[ωB97M-V/SMD//B3LYP-D4] aqueous cleavage of the Si-O bond of SiF2-O in the ring SiF2O(SiH2O)4 (a cluster model of SiO2) by H3PO4, with 3 extra explicit water molecules and 1 M etchant, via an associative route (remark: this method missed its lab check; in ωB97M-V/SMD it lies below a neighboring minimum, so is no barrier from that side): Gibbs free energy of the second transition state (H transfer) relative to the separated reactants at 25 °C = 42.2 kJ/mol
[ωB97M-V/SMD//B3LYP-D4] the aqueous cleavage of the Si-N bond of Si(NHSiH3)2(NH2)-NHSiH3 (a cluster model of silicon nitride) by acid hydrolysis with H3O⁺, 3 further explicit waters, etchant at 1 mol/L, associative path (remark: this method missed its lab check; in ωB97M-V/SMD it lies below a neighboring minimum, so is no barrier from that side): Gibbs free energy of the second transition state (H transfer) relative to the separated reactants at 25 °C = 12.6 kJ/mol
[LC-ωPBE-D3(BJ)/SMD//B3LYP-D4] H2PO4⁻-mediated hydrolysis of the Si–O linkage in the SiO2 model compound SiF3-OSiH3 under aqueous conditions, with 3 extra explicit water molecules and 1 M etchant, via an associative route (remark: this method missed its lab check; in ωB97M-V/SMD it lies below a neighboring minimum, so is no barrier from that side): G_rel of the 2nd TS (2 H transfers, T = 25 °C, zero at isolated reactants) = -5.1 kJ/mol, relative Gibbs energy of the third transition state (hydrogen transfer, 25 °C, separated reactants = 0) = 5.5 kJ/mol
[r2SCAN-D4/SMD//B3LYP-D4] aqueous cleavage of the Si-O bond of SiF2-O in the ring SiF2O(SiH2O) (a cluster model of strained SiO2) by acid hydrolysis with H3O⁺, with 3 extra explicit water molecules and 1 M etchant, via an associative route (remark: this method missed its lab check; in ωB97M-V/SMD it lies below a neighboring minimum, so is no barrier from that side; probably too high, as the hydronium must stay beside the bond): G_rel of the second TS (Si–O bond rupture with 2 H transfers, 25 °C, isolated reactants = 0) = -12.7 kJ/mol
[r2SCAN-D4/SMD//B3LYP-D4] aqueous cleavage of the B-O bond of [B(OH)F2-OSiH3]⁻ (a cluster model of borosilicate glass) by water, 3 further explicit waters, in pure water, dissociative path (remark: this method missed its lab check; no saddle was found, so a constrained structure stands in for it; in ωB97M-V/SMD it lies below a neighboring minimum, so is no barrier from that side): ΔG(separated reactants → transition state 2) for forming the B–O bond at 25 °C = 74.3 kJ/mol
[r2SCAN-D4/SMD//B3LYP-D4] aqueous cleavage of the Si-O bond of Si(CH3)-O at a corner of the cage Si4O6, whose other corners bear H (a cluster model of a low-k organosilicate) by HF, with 3 extra explicit water molecules and 1 M etchant, via an associative route (remark: this method missed its lab check; in ωB97M-V/SMD it lies below a neighboring minimum, so is no barrier from that side): G_rel of the second TS (Si–O bond rupture with 2 H transfers, 25 °C, isolated reactants = 0) = 39.1 kJ/mol
[ωB97M-V/C-PCM//B3LYP-D4] aqueous cleavage of the Si-O bond of Si(OH)3-OSO2OH (a cluster model of SiO2 in sulfuric acid) by H3PO4, with 3 extra explicit water molecules and 1 M etchant, via an associative route (remark: this method missed its lab check; in ωB97M-V/SMD it lies below a neighboring minimum, so is no barrier from that side): relative Gibbs energy of TS2 (Si-O cleavage and H transfer, 25 °C, separated reactants = 0) = 6.1 kJ/mol
[PBE0-D3(BJ)/SMD//B3LYP-D4] the aqueous cleavage of the Ge-O bond of GeCl2(OH)-OGeH3 (a cluster model of GeO2) by HF with H3O⁺, 3 further explicit waters, etchant at 1 mol/L, its parts already together, associative path (remark: this method missed its lab check; in ωB97M-V/SMD it lies below a neighboring minimum, so is no barrier from that side): Gibbs free energy of the second transition state (H transfer) relative to the separated reactants at 25 °C = 29.7 kJ/mol
[ωB97M-V/C-PCM//B3LYP-D4] breaking of the Si-C bond in a cluster model of SiC or SiCO, Si(OH)3-CH2SiH3, through acid hydrolysis with H3O⁺ in water, dissociative reaction path, 1 M etchant, 2 added explicit waters (remark: this method missed its lab check; no saddle was found, so a constrained structure stands in for it; probably too high, as the hydronium must stay beside the bond): Gibbs energy of the second transition state relative to the separated reactants (Si-C breaks, 25 °C) = 127.3 kJ/mol
[ωB97M-V/SMD//B3LYP-D4] aqueous cleavage of the Si-O bond of Si(OH)2-O in the ring Si(OH)2O(Si(OH)2O) (a cluster model of strained SiO2) by water, 3 additional explicit water molecules, pure water, associative mechanism (remark: this method missed its lab check; in ωB97M-V/SMD it lies below a neighboring minimum, so is no barrier from that side): Gibbs free energy of the second transition state (H transfer) relative to the separated reactants at 25 °C = 8.8 kJ/mol, free energy of the third transition state (Si-O bond breaking with hydrogen transfer) with respect to the isolated reactants at 25 °C = 10.9 kJ/mol
[ωB97M-V/C-PCM//B3LYP-D4] HF-mediated Si–N bond breaking with H3O⁺ participation in the Si(NH2)3-NHSiF3 cluster model of SiN_x in aqueous media, extra explicit H2O: 3, etchant: 1 mol/L, preassociated, mechanism: associative (remark: this method missed its lab check; in ωB97M-V/SMD it lies below a neighboring minimum, so is no barrier from that side): G_rel of the 2nd TS (2 H transfers, T = 25 °C, zero at isolated reactants) = -34.2 kJ/mol
[ωB97M-V/C-PCM//B3LYP-D4] neutral Ge–Si bond hydrolysis in GeH2(OH)–SiH3 (SiGe cluster model) in water, direct mechanism in pure water, no adduct, 3 extra explicit H2O (remark: this method missed its lab check; in ωB97M-V/SMD it lies below a neighboring minimum, so is no barrier from that side): G_rel of the 2nd TS (2 H transfers, T = 25 °C, zero at isolated reactants) = 157.8 kJ/mol
[ωB97M-V/SMD//B3LYP-D4] HF-mediated Si–N bond breaking with H3O⁺ participation in the Si(NH2)3-N(SiH3)2 cluster model of SiN_x in aqueous media, extra explicit H2O: 3, etchant: 1 mol/L, preassociated, mechanism: associative (remark: this method missed its lab check; in ωB97M-V/SMD it lies below a neighboring minimum, so is no barrier from that side): G_rel of the 2nd TS (2 H transfers, T = 25 °C, zero at isolated reactants) = -40.5 kJ/mol, relative Gibbs energy of the third transition state (hydrogen transfer, 25 °C, separated reactants = 0) = -87.4 kJ/mol
[LC-ωPBE-D3(BJ)/SMD//B3LYP-D4] aqueous Si–N bond cleavage by HF and H3O⁺ at a SiF-NH corner site of the Si4(NH)6 cage model of silicon nitride (other corners H-terminated), extra explicit H2O: 3, etchant: 1 mol/L, preassociated, mechanism: associative (remark: this method missed its lab check; in ωB97M-V/SMD it lies below a neighboring minimum, so is no barrier from that side): G_rel(TS2) at 25 °C (Si–N bond rupture, isolated reactants = 0) = -87.5 kJ/mol
[ωB97M-V/C-PCM//B3LYP-D4] acid attack by aqueous H3O⁺ on Si(OH)F2-OH that hydrolyzes its Si-O bond, with 3 extra explicit water molecules and 1 M etchant, via an associative route (remark: this method missed its lab check; in ωB97M-V/SMD it lies below a neighboring minimum, so is no barrier from that side; probably too high, as the hydronium must stay beside the bond): Gibbs free energy of the second transition state (H transfer) relative to the separated reactants at 25 °C = 61.7 kJ/mol, relative Gibbs energy of the third transition state (hydrogen transfer, 25 °C, separated reactants = 0) = 61.3 kJ/mol
[DLPNO-CCSD(T)/CBS//B3LYP-D4 plus ωB97M-V/SMD solvation] borosilicate glass (BSG) wet-etch step in which aqueous HF2⁻ cleaves the B–O bond of the model cluster [B(OH)F2-OSiH3]⁻, dissociative reaction path, 1 M etchant, 3 added explicit waters (remark: this method missed its lab check; no saddle was found, so a constrained structure stands in for it; continuum solvation is poor at so high a charge): ΔG(separated reactants → transition state 2) for forming the B–F bond at 25 °C = 88.9 kJ/mol
[r2SCAN-D4/SMD//B3LYP-D4] silicon nitride wet-etch step in which two HF molecules cleave the Si-N bond of the model cluster SiF3-NHSiH3 in water, extra explicit H2O: 3, etchant: 1 mol/L, preassociated, mechanism: associative (remark: this method missed its lab check; in ωB97M-V/SMD it lies below a neighboring minimum, so is no barrier from that side): Gibbs free energy of the second transition state (H transfer) relative to the separated reactants at 25 °C = -4.5 kJ/mol
[ωB97M-V/SMD//B3LYP-D4] the aqueous cleavage of the Sb-O bond of Sb(OH)2-OSb(OH)2 (a cluster model of the native oxide of a III-V compound of Sb) by HF with H3O⁺, 3 further explicit waters, etchant at 1 mol/L, its parts already together, associative path (remark: this method missed its lab check; in ωB97M-V/SMD it lies below a neighboring minimum, so is no barrier from that side): Gibbs free energy of the second transition state (H transfer) relative to the separated reactants at 25 °C = -15.0 kJ/mol
[ωB97M-V/SMD//B3LYP-D4] aqueous cleavage of the Si-O bond of Si(OH)2-O in the ring Si(OH)2O(SiH2O) (a cluster model of strained SiO2) by water (helped by H3PO4), with 3 extra explicit water molecules and 1 M etchant, via an associative route (remark: this method missed its lab check; in ωB97M-V/SMD it lies below a neighboring minimum, so is no barrier from that side): G_rel of the second TS (Si–O bond rupture with 3 H transfers, 25 °C, isolated reactants = 0) = 19.7 kJ/mol
[PBE0-D3(BJ)/SMD//B3LYP-D4] Ge-Ge bond oxidation by aqueous H2O2 in wet etching of germanium (modeled as a GeF3-GeH3 cluster), 3 more waters included explicitly, 1 mol dm⁻³ etchant, oxidation proceeds stepwise (remark: this method missed its lab check; the vibrations don't confirm a saddle): relative free energy ΔG of transition state 2 (Ge–O bond making accompanied by 2 H transfers) at 25 °C with the separated reactants taken as zero = 66.0 kJ/mol
[PBE0-D3(BJ)/SMD//B3LYP-D4] Si–N bond cleavage in the silicon oxynitride cluster model Si(OSiH3)(NH2)2-NHSiH3 by F⁻ in aqueous solution, with 3 extra explicit water molecules and 1 M etchant, via an associative route (remark: this method missed its lab check; in ωB97M-V/SMD it lies below a neighboring minimum, so is no barrier from that side): Gibbs free energy of the second transition state (H transfer) relative to the separated reactants at 25 °C = 63.8 kJ/mol
[ωB97M-V/SMD//B3LYP-D4] Si–Ge bond cleavage in SiH2(OH)-Ge(GeH3)3 (a cluster model of SiGe) by HF in aqueous solution, with 3 extra explicit water molecules and 1 M etchant, via an associative route (remark: this method missed its lab check; in ωB97M-V/SMD it lies below a neighboring minimum, so is no barrier from that side): G_rel(TS2) at 25 °C (Si–Ge bond rupture, isolated reactants = 0) = 49.2 kJ/mol
[LC-ωPBE-D3(BJ)/SMD//B3LYP-D4] Si–Ge bond-breaking step for Si(OSiH3)2(GeH3)-GeH3 + OH⁻ in aqueous solution (cluster model of the SiGe underlying the native oxide), with 3 extra explicit water molecules and 1 M etchant, via an associative route (remark: this method missed its lab check; in ωB97M-V/SMD it lies below a neighboring minimum, so is no barrier from that side): G_rel(TS2) at 25 °C (Si–Ge bond rupture, isolated reactants = 0) = 13.5 kJ/mol
[ωB97M-V/C-PCM//B3LYP-D4] aqueous-phase scission of the silicon–germanium bond in Si(GeH3)(OH)2-GeH3 (a molecular model for SiGe) by the OH⁻ ion, with 3 extra explicit water molecules and 1 M etchant, via an associative route (remark: this method missed its lab check; in ωB97M-V/SMD it lies below a neighboring minimum, so is no barrier from that side): G_rel(TS2) at 25 °C (Si–Ge bond rupture, isolated reactants = 0) = -13.0 kJ/mol
[LC-ωPBE-D3(BJ)/SMD//B3LYP-D4] aqueous cleavage of the Ge-F bond of [GeF5-F]²⁻ by water, 3 further explicit waters, in pure water, dissociative path (remark: this method missed its lab check; in ωB97M-V/SMD it lies below a neighboring minimum, so is no barrier from that side; continuum solvation is poor at so high a charge): ΔG(separated reactants → transition state 2) for forming the Ge–O bond at 25 °C = 83.6 kJ/mol
[r2SCAN-D4/SMD//B3LYP-D4] the aqueous cleavage of the Ga-O bond of Ga(OH)2(H2O)-OZn(OH)(H2O)2 (a cluster model of an oxide of In, Ga, Zn or Sn, such as IGZO or ITO) by oxalic acid, 3 further explicit waters, etchant at 1 mol/L, a path on which the metal first binds the new group (remark: this method missed its lab check; no saddle was found, so a constrained structure stands in for it; includes the metal's uptake of water; the metal may hold too few waters; forms with a further bridge, which can be much lower, were left out): ΔG(separated reactants → transition state 2) for forming the Ga–O bond at 25 °C = -40.7 kJ/mol, ΔG_TS4 relative to the sum of the isolated reactants (Ga-O scission, T = 25 °C) = -31.2 kJ/mol
[LC-ωPBE-D3(BJ)/SMD//B3LYP-D4] aqueous cleavage of the Ti-N bond of Ti(NH2)3-NHTi(NH2)3 (a cluster model of a nitrogen-rich nitride of Ti) by H3PO4, 3 additional explicit water molecules, 1 M etchant, pathway in which the metal first binds the incoming group (remark: this method missed its lab check; no saddle was found, so a constrained structure stands in for it; includes the metal's uptake of water; the metal may hold too few waters; forms with a further bridge, which can be much lower, were left out): G_rel(TS2) at 25 °C (Ti–N bond rupture, isolated reactants = 0) = -431.7 kJ/mol
[PBE0-D3(BJ)/SMD//B3LYP-D4] the aqueous cleavage of the Si-O bond of Si(OSiH3)F2-OSiH3 (a cluster model of SiO2) by water (helped by H2PO4⁻), 3 further explicit waters, etchant at 1 mol/L, associative path (remark: this method missed its lab check; in ωB97M-V/SMD it lies below a neighboring minimum, so is no barrier from that side): Gibbs free energy of the second transition state (H transfer) relative to the separated reactants at 25 °C = 19.4 kJ/mol, relative Gibbs energy of the third transition state (hydrogen transfer, 25 °C, separated reactants = 0) = 28.8 kJ/mol
[LC-ωPBE-D3(BJ)/SMD//B3LYP-D4] the aqueous cleavage of the Ge-Ge bond of GeH(GeH3)F-GeH3 (a cluster model of germanium) by F⁻, 3 further explicit waters, etchant at 1 mol/L, associative path (remark: this method missed its lab check; in ωB97M-V/SMD it lies below a neighboring minimum, so is no barrier from that side): Gibbs energy of the second transition state relative to the separated reactants (Ge-O forms and Ge-Ge breaks, 25 °C) = 140.8 kJ/mol
[ωB97M-V/SMD//B3LYP-D4] the aqueous cleavage of the Ga-O bond of Ga(OH)2(H2O)-OIn(OH)2(H2O) (a cluster model of an oxide of In, Ga, Zn or Sn, such as IGZO or ITO) by HCl, 3 further explicit waters, etchant at 1 mol/L, its parts already together, a path on which the metal first binds the new group (remark: this method missed its lab check; in ωB97M-V/SMD it lies below a neighboring minimum, so is no barrier from that side; includes the metal's uptake of water; the metal may hold too few waters; forms with a further bridge, which can be much lower, were left out): G_rel(TS2) at 25 °C (Ga–O bond rupture, isolated reactants = 0) = -65.1 kJ/mol
[LC-ωPBE-D3(BJ)/SMD//B3LYP-D4] aqueous reaction Si(NH2)2NH(SiH2NH) (ring cluster model of silicon nitride) + H3PO4 with Si–N cleavage at Si(NH2)2-NH, with 3 extra explicit water molecules and 1 M etchant, via an associative route (remark: this method missed its lab check; in ωB97M-V/SMD it lies below a neighboring minimum, so is no barrier from that side): G_rel of the 2nd TS (2 H transfers, T = 25 °C, zero at isolated reactants) = -45.3 kJ/mol
[PBE0-D3(BJ)/SMD//B3LYP-D4] Ge–Ge bond scission in the Ge model cluster Ge(GeH3)2F–GeH3 by F⁻(aq), with 3 extra explicit water molecules and 1 M etchant, via an associative route (remark: this method missed its lab check; the vibrations don't confirm a saddle): Gibbs energy of the second transition state relative to the separated reactants (Ge-O forms and Ge-Ge breaks, 25 °C) = 129.0 kJ/mol